Simulation summary

Calculations on a layer of O adatoms on W(110) (O at a coverage of 10.5 × 10¹⁸ atoms m⁻²) with RPBE on rescaled rev-vdW-DF2 geometries (remark: the same calculation in rev-vdW-DF2 missed its lab check on pure metals) yield an average adsorption energy per O atom relative to H$_{2}$O(g) − H$_{2}$(g), negative if exothermic of -1.33 eV.